formula; space group; system; theory; result
AgCuGeSe3(010); #9; slab thickness = 18.1 Å; HISS; calculated Eg (direct) 1.116 eV
YAuSi (yttrium gold silicide); #62; neutral O interstitial (O_i), 24-atom supercell, elemental reference states; GGA-PBEsol; E_f -3.59 eV
ordered TaTe2.5Se1.5; #6; -; r²SCAN; "density of states N(E) averaged over approximately EF ± 0.4 eV 0.297 states/eV per atom; mixing energy relative to TaTe4 and TaSe4 in the P4/mcc structure -3.014 meV/atom"
Ga4AlAsSb4; #160; -; r²SCAN; density of states N(E) averaged over approximately EF ± 0.4 eV 0.043 states/eV per atom